Relaxed structures from a DFT study of N on O's site near the interface of amorphous Al2O3 on amorphous InGaZn4O7

They can include metastable forms and reference structures, such as a clean host or a free molecule. Learned potentials proposed many of the starting structures, and made any amorphous part.

A periodic cell (Al104Ga22In22NO309Zn88, charge +2, net moment 1 μB), relaxed in HSE06:
546
Lattice="11 11 0 -11 11 0 0 0 25.5228" pbc="T T T"
Zn 3.603 4.401 0.032
Zn 3.573 15.387 0.046
Al -7.376 12.344 0.053
Zn 0.572 12.343 0.132
Zn 0.564 1.354 0.184
O -2.432 7.779 0.179
O 5.519 14.887 0.153
O -5.398 14.986 0.156
Al -0.3 4.597 0.328
Zn 2.269 6.946 0.297
Zn 5.082 8.611 0.333
Al -0.345 15.605 0.312
Zn 2.271 17.957 0.337
O -2.466 18.643 0.254
Zn -0.472 7.912 0.411
Zn -5.912 8.651 0.371
Zn -0.47 18.916 0.425
O 7.003 9.698 0.544
Ga -4.34 11.519 0.486
Ga 6.663 11.479 0.482
In -3.645 16.707 0.51
O -3.985 9.753 0.582
In -3.41 5.852 0.657
O 3.206 8.826 0.733
O -7.805 8.833 0.774
O 3.008 5.617 1.408
O 5.995 7.148 1.39
O -4.979 7.233 1.42
Zn -2.371 13.348 1.35
Zn 8.638 13.29 1.402
O 3.001 16.614 1.437
O -7.005 12.88 1.703
O 3.984 12.875 1.653
O -0.541 1.585 1.83
O -0.559 12.583 1.784
O -3.204 3.979 2.048
O -3.218 15.079 2.008
O -0.119 4.5 2.113
O 0.865 7.609 2.087
In -3.258 8.474 2.125
In 7.732 8.459 2.093
O -4.079 12.411 2.078
O 6.878 12.362 2.081
O -0.198 15.523 2.121
O 0.847 18.61 2.103
In 5.753 14.21 2.228
In -5.275 14.189 2.325
Zn -6.526 6.548 2.38
Zn 4.456 6.495 2.398
Zn 2.37 8.894 2.55
Zn 1.377 5.718 2.551
O -2.357 6.598 2.556
Zn -8.631 8.909 2.617
Zn 1.361 16.728 2.576
Zn -0.308 10.9 2.708
Zn 10.778 10.928 2.796
O -1.452 9.355 2.946
O -1.449 20.428 2.864
O 1.688 10.698 2.973
Ga 3.079 11.974 2.989
O -9.271 10.707 3.056
Ga -7.904 11.982 3.078
Zn 0.367 13.757 3.138
Zn 0.354 2.825 3.154
O -2.556 17.814 3.19
O 4.792 4.818 3.347
O 4.946 15.909 3.292
Zn -0.496 7.698 3.524
In -2.073 4.836 3.633
O -7.176 7.948 3.622
O 3.787 7.924 3.581
O 6.95 9.631 3.593
In -1.95 15.755 3.573
Zn -0.462 18.805 3.59
O -3.997 9.632 3.677
O 2.204 2.479 3.798
O 4.394 11.024 3.82
O -6.514 11.065 3.841
Zn -4.565 11.653 3.845
Zn 6.305 11.652 3.825
O 2.211 13.451 3.764
O 5.526 13.559 4.345
Zn -5.735 9.045 4.442
Zn 5.28 8.957 4.389
O -5.258 13.501 4.407
O 2.032 16.451 4.418
O 1.936 5.512 4.453
Ga 8.66 10.06 4.521
Ga -2.289 10.023 4.619
In 3.523 14.857 4.561
O -0.781 3.43 4.692
O -0.67 11.176 4.715
O -0.739 14.329 4.681
In 3.345 3.91 4.755
O 10.302 11.176 4.785
Zn -5.272 16.663 4.833
Zn -5.225 5.767 4.857
O 0.944 8.425 4.857
O 0.985 19.42 4.863
O -1.049 6.352 5.021
Zn 1.11 10.379 4.991
O -0.896 17.232 4.99
Zn 2.623 7.355 5.065
O -3.402 15.986 5.132
Ga -2.874 17.946 5.093
Zn 2.645 18.311 5.082
O -3.412 5.024 5.293
Zn -9.929 10.384 5.264
O 7.686 11.445 5.33
O 6.318 7.362 5.421
O -3.222 11.452 5.427
O -4.606 7.415 5.571
O -2.033 19.562 5.563
In 0.361 4.872 5.745
Zn 4.254 11.486 5.701
Zn -6.569 11.655 5.708
In 0.46 15.825 5.714
O -2.033 8.673 5.848
Ga -2.839 6.884 5.915
Zn -1.503 12.575 5.896
Zn 9.433 12.563 5.93
O -8.444 11.378 6.141
O -6.274 15.548 6.14
O 4.641 15.66 6.081
O -5.9 9.834 6.224
O 5.099 9.757 6.157
O 2.406 11.161 6.189
In 6.442 14.242 6.181
In -4.379 14.288 6.176
O 1.855 3.646 6.64
In -0.197 7.983 6.586
In -0.201 19.017 6.598
O 1.771 14.532 6.689
O 3.297 7.7 6.83
O -7.651 7.79 6.818
Zn -4.295 10.796 6.932
Zn 6.624 10.857 6.879
Zn 1.553 1.706 7.01
O 5.326 12.491 7.011
Zn 1.551 12.614 7.019
O -5.446 12.548 7.124
Zn -5.595 8.159 7.231
Zn 5.393 8.153 7.167
O 8.171 13.441 7.152
O -2.644 13.584 7.222
Zn -8.056 9.693 7.323
O 0.863 20.639 7.336
O 0.57 6.175 7.421
Zn 2.836 9.567 7.43
O 0.789 17.212 7.354
O -0.264 1.545 7.576
O -0.251 12.297 7.562
O -2.283 6.883 7.743
O 0.871 9.256 7.729
Zn 4.754 5.124 7.992
Zn 4.66 16.093 7.989
O -2.121 17.248 7.959
N -1.771 18.555 8.045
O 6.243 15.041 8.203
Zn 2.499 17.865 8.241
Zn 2.335 6.849 8.255
O -4.549 15.176 8.291
O 6.673 9.739 8.438
Zn -1.299 2.891 8.541
Ga 1.995 3.877 8.514
O 5.564 6.839 8.54
O -4.219 9.608 8.45
Zn -1.155 13.682 8.548
Ga 1.911 14.838 8.517
O -5.434 6.745 8.553
Zn -6.741 12.219 8.576
Zn 4.21 12.233 8.583
Zn 0.113 21.875 8.604
Zn 0.13 10.727 8.672
Zn -3.7 5.638 8.826
Zn -4.044 13.375 8.777
Zn 6.995 13.371 8.807
O -7.106 10.342 8.914
O 3.8 10.352 8.943
O 2.507 13.146 8.941
O -8.418 13.158 8.875
Zn -0.356 16.858 8.895
Zn -0.743 5.752 8.958
Zn -3.774 16.786 8.969
O 3.168 5.135 9.098
In -2.624 8.5 9.124
O 3.057 16.104 9.141
O -2.201 4.492 9.346
O 0.195 14.986 9.293
O 0.427 4.045 9.422
In 8.158 8.803 9.469
O -1.501 10.157 9.672
O 9.617 10.259 9.723
O 2.368 18.78 9.876
O 2.471 7.668 9.953
O -5.304 12.429 9.953
O 5.685 12.417 9.952
Zn -5.26 10.249 10.089
Zn 5.622 10.328 10.081
O 8.559 13.087 10.099
O -2.416 13.181 10.067
O -9.787 11.005 10.247
O -0.533 7.158 10.278
O 1.185 10.967 10.307
O -3.45 7.123 10.423
Zn -5.455 7.292 10.41
Zn 5.407 7.322 10.399
O -0.389 17.78 10.539
O -3.502 18.059 10.465
In 2.834 9.615 10.71
In -8.112 9.663 10.659
Ga -2.394 11.409 10.774
Ga 8.633 11.441 10.849
In -8.868 12.736 10.971
In 2.151 12.691 11.031
Ga -2.576 3.728 11.115
Ga 1.106 7.261 11.085
Zn 3.448 5.129 11.224
O -6.213 8.874 11.247
O 7.327 10.204 11.182
Ga 1.23 18.269 11.189
O 4.781 8.91 11.275
Zn 3.503 16.074 11.281
Zn 0.397 4.408 11.393
Zn -0.221 9.974 11.435
O -3.808 10.505 11.385
Ga -5.688 13.41 11.442
Ga 5.425 13.491 11.416
O -4.468 14.832 11.425
O 6.605 14.926 11.363
Zn 0.322 15.469 11.374
Zn -0.149 21.056 11.421
O -7.344 14.2 11.5
O 3.722 14.168 11.528
Ga -2.721 14.388 11.476
Zn -2.014 7 11.749
O -1.568 15.751 11.739
Zn -2.024 17.903 11.747
O 3.493 11.315 11.842
O -7.505 11.364 11.814
O -1.399 4.972 11.856
O 4.929 6.161 11.947
O -6.048 6.165 11.957
O 1.698 5.764 12.076
O 1.199 8.811 12.061
O -1.128 11.548 12.063
O 0.743 13.736 12.149
O 1.759 16.715 12.096
O 1.238 19.87 12.065
O 0.695 2.658 12.158
O 9.76 11.418 12.269
O -1.586 8.73 12.646
O -1.584 19.631 12.597
Zn -4.525 5.325 12.798
Zn -4.586 16.3 12.813
O -2.547 2.662 12.885
Zn -6.276 7.872 12.989
Zn 4.741 7.876 12.999
Zn -3.279 9.629 13.028
Zn 7.789 9.596 13.014
O 5.677 12.603 13.117
O -2.593 13.442 13.061
Ga -0.826 2.011 13.171
O -5.435 12.607 13.188
Ga -0.752 12.988 13.173
Al -6.944 11.517 13.45
Al 4.155 11.526 13.43
O -2.996 6.278 13.614
O -2.989 17.214 13.587
Zn 0.024 8.583 13.715
Zn 0.009 19.583 13.68
Zn -1.336 5.308 13.813
Zn -1.338 16.26 13.777
O 3.02 7.533 13.89
O 2.99 18.522 13.879
Al 2.012 6.075 14.041
Al 2.004 17.045 14.048
O 6.383 8.326 14.089
O -4.651 8.369 14.095
Ga 7.123 13.438 14.123
Zn -6.719 14.235 14.126
Zn 4.335 14.261 14.12
Zn 1.546 2.704 14.162
O 2.718 4.427 14.244
O 0.224 6.678 14.249
Ga -3.989 13.323 14.244
Zn 1.63 13.671 14.168
O 0.19 17.645 14.17
O 4.254 9.968 14.341
O -7.861 12.649 14.317
O 3.251 12.653 14.32
O 6.184 15.077 14.345
O 2.738 15.408 14.251
O -0.484 3.741 14.407
O -6.801 9.972 14.356
O 0.29 12.204 14.393
O -0.517 14.683 14.374
O -4.82 15.042 14.36
O 0.184 1.26 14.452
O 7.232 10.646 14.582
O -3.805 10.687 14.628
O 1.253 9.615 14.867
O 1.218 20.614 14.852
Al -3.448 7.339 14.986
Al -8.167 8.895 14.961
Al 2.871 8.915 14.961
Al -3.403 18.306 14.96
Al 5.822 9.759 15.247
Al -5.224 9.781 15.267
Al -10.64 10.999 15.572
Al 0.384 10.99 15.581
O 7.798 12.893 15.767
O -1.899 18.799 15.806
O -1.977 7.846 15.853
O -3.231 12.868 15.858
O 1.749 16.985 15.947
O 4.344 5.68 16.007
O 1.833 6.016 15.993
O -1.283 10.431 15.966
O 9.703 10.408 15.954
Al -2.883 11.162 16.031
Al 8.126 11.186 15.98
O 4.314 16.699 16.016
Al 0.119 17.723 16.012
Al -0.247 3.777 16.125
Al 0.202 6.712 16.073
Al -0.253 14.767 16.102
Al -5.111 15.773 16.07
Al 5.879 15.786 16.076
Al 2.951 4.438 16.158
O -4.228 6.389 16.216
O -6.412 14.228 16.178
O 4.603 14.261 16.187
Al 2.934 15.455 16.157
O -4.176 17.373 16.208
O 1.483 3.262 16.273
O 1.479 14.25 16.252
O 5.35 11.163 16.547
O -0.938 16.402 16.535
O -0.887 5.426 16.6
O -7.838 8.384 16.601
O 3.196 8.407 16.604
O -5.679 11.161 16.57
O -4.649 8.899 16.698
O 6.427 8.909 16.685
O -3.602 4.168 16.984
Al -1.269 8.966 16.98
O -3.629 15.156 16.997
Al -1.27 19.959 16.969
O 0.333 8.194 17.073
O -10.115 11.538 17.077
O 0.9 11.548 17.079
Al -6.166 12.775 17.146
Al 4.847 12.783 17.115
O 0.319 19.17 17.073
O -1.156 13.878 17.25
O -1.166 2.887 17.259
Al 3.505 6.496 17.398
Al 3.524 17.497 17.434
Al 1.606 1.995 17.538
Al 1.619 13.005 17.539
Al 7.956 13.536 17.533
Al -2.463 16.358 17.53
Al -2.43 5.347 17.567
Al -3.051 13.549 17.568
O 7.744 11.033 17.727
Al -4.58 7.446 17.791
Al 6.422 7.461 17.781
Al 1.925 8.651 17.84
O -3.272 10.969 17.761
Al 1.902 19.63 17.844
O 3.064 4.731 17.931
O 3.289 12.533 17.937
O 3.039 15.741 17.931
Al -4.931 10.228 17.99
Al 6.096 10.255 17.971
O -7.729 12.522 17.95
O -4.84 13.332 18.237
O 6.17 13.339 18.213
O -5.966 6.535 18.443
O 5.024 6.559 18.415
O -3.219 17.6 18.547
O -3.213 6.592 18.557
O 2.411 7.187 18.621
O 2.424 18.19 18.643
O -1.505 9.43 18.677
O -1.526 20.433 18.663
O -8.797 10.023 18.839
O 2.223 10.037 18.84
O 1.083 2.94 18.928
O 1.095 13.947 18.928
O 5.968 8.823 19.048
Al -0.807 3.069 19.118
O -1.824 4.577 19.121
O -5.033 8.801 19.078
O -2.209 12.891 19.096
O 8.785 12.903 19.102
Al -0.8 14.072 19.102
O -1.838 15.572 19.083
Al 8.943 11.144 19.244
Al -7.685 11.322 19.25
Al 3.332 11.344 19.25
O -5.926 11.116 19.326
Al -2.063 11.129 19.251
O 5.093 11.134 19.319
Al 2.495 4.182 19.475
Al 2.508 15.191 19.49
Al -5.277 14.107 19.737
Al 5.742 14.102 19.725
O -4.543 4.693 20.065
O 1.133 5.282 20.074
Al -5.805 5.93 20.094
Al 5.183 5.942 20.061
O 0.734 8.411 20.147
Al -0.991 8.506 20.071
O -7.077 14.11 20.093
O 3.944 14.117 20.102
O -4.558 15.7 20.055
O 1.138 16.293 20.081
Al -2.819 16.628 20.135
O 0.722 19.405 20.148
Al -1.003 19.515 20.062
Al -2.822 5.63 20.16
Al 2.022 6.951 20.325
O -0.323 11.25 20.261
O 10.67 11.242 20.266
Al 2.027 17.957 20.345
Al -9.824 10.137 20.423
Al 1.184 10.146 20.42
O -1.686 18.01 20.449
O -1.681 7.007 20.47
Al 5.03 8.66 20.541
O 3.567 5.584 20.627
Al -5.962 8.64 20.576
O -3.254 10.8 20.561
O 7.76 10.8 20.561
O 3.572 16.582 20.644
O -8.561 11.415 20.79
O 2.448 11.428 20.787
Al -4.906 11.342 20.859
Al 6.112 11.349 20.856
O -0.469 14.026 20.941
O -0.467 3.011 20.956
O -7.691 8.335 20.984
O 3.308 8.34 20.957
O -5.127 13.062 21.149
O 5.898 13.069 21.148
O -5.145 7.159 21.2
O 5.853 7.177 21.158
Al 0.569 4.347 21.426
Al 0.578 15.349 21.424
O -1.475 9.192 21.649
O 5.301 9.988 21.647
Al -0.248 1.41 21.68
O -5.709 9.985 21.663
Al -0.253 12.422 21.663
O -1.481 20.18 21.654
Al -6.792 13.618 21.827
Al 4.251 13.641 21.848
O 2.189 3.749 22.046
O -2.633 5.558 22.031
O 2.198 14.761 22.049
O -2.6 16.532 21.995
O 1.829 6.636 22.125
O 1.839 17.639 22.144
Al -1.981 7.304 22.193
Al -2.6 10.479 22.225
Al 8.402 10.474 22.238
Al -1.964 18.283 22.178
O -10.057 10.07 22.36
O 0.951 10.083 22.359
Al 3.276 5.341 22.49
O -1.766 12.121 22.508
O 9.247 12.101 22.542
Al 3.29 16.34 22.512
Al -8.655 11.309 22.582
Al 2.349 11.33 22.578
Al 2.97 8.075 22.721
Al -8.021 8.069 22.751
O -7.054 12.143 22.775
O 3.956 12.158 22.78
O -6.315 15.063 22.788
O 4.72 15.088 22.818
O 1.075 1.61 22.948
O 1.059 12.624 22.941
O -0.214 4.824 22.955
Al 5.959 7.233 23.026
O 7.644 7.892 23.02
O -3.37 7.95 23.012
O -4.167 11.321 22.989
O 6.843 11.321 22.986
O -0.199 15.798 22.967
O 4.201 6.835 23.132
Al -5.022 7.225 23.09
O -6.785 6.833 23.172
Al -2.04 4.593 23.341
O -0.571 7.5 23.272
Al -2.032 15.566 23.308
O -0.565 18.48 23.271
Al -0.386 9.316 23.363
Al -5.934 10.57 23.384
Al 5.075 10.561 23.37
O -3.446 14.372 23.354
O 7.567 14.381 23.403
Al -0.385 20.297 23.364
O -7.747 9.846 23.492
O 3.265 9.846 23.464
Al -3.102 12.655 23.517
Al 7.905 12.659 23.541
Al 0.809 6.361 23.632
Al 0.824 17.357 23.652
Al 1.669 3.266 23.777
Al 1.638 14.287 23.77
O 8.955 9.901 23.909
O -2.035 9.957 23.893
Al -4.97 15.189 23.913
Al 6.052 15.225 23.996
O 2.293 5.097 24.08
O -5.242 8.88 24.097
O 5.761 8.85 24.063
O 2.282 16.103 24.092
O -4.502 16.856 24.089
O -4.455 5.887 24.219
O 1.927 7.879 24.186
O 1.933 18.871 24.217
Al 7.707 8.828 24.561
Al -3.297 8.903 24.558
O -7.953 13.746 24.777
O 3.002 13.745 24.759
Al -8.883 9.572 25.006
Al 2.122 9.573 24.972
O 0.413 3.178 25.093
O -1.913 4.756 25.121
O 0.302 9.551 25.074
O -5.945 11.424 25.082
O 5.064 11.397 25.067
O 0.387 14.187 25.104
O -1.956 15.745 25.091
O 0.294 20.536 25.077
O -2.981 12.496 25.239
O 8.034 12.457 25.262
O 0.359 6.162 25.408
O 0.341 17.159 25.423
O -8.821 11.322 25.517
O 2.192 11.32 25.474
Al 3.638 12.35 25.518
